Simulation summary

Within evGW@r²SCAN, In2SeTe in No. 164 is found to have a calculated widest gap near the Fermi level of 0.954 eV and a calculated gap between filled and empty levels of 0.954 eV.